Calculated properties

We ran DFT (PBEsol) on ScAl2CNO (No. 166) and found that its cell volume per atom is 11 A^3/atom.
When CaPdP (P63/mmc) (-2% biaxial strain in the (10-10) plane) is calculated with DFT (PBEsol), the cell volume per atom is 19 A^3/atom.
When Cd3HgS4 (No. 38) is calculated with AM05, the cell volume per atom is 27 A^3/atom.
We ran DFT (PBEsol) on Sn2Si4C5Ge (No. 25) (at 10 GPa) and found that its cell volume per atom is 13 A^3/atom.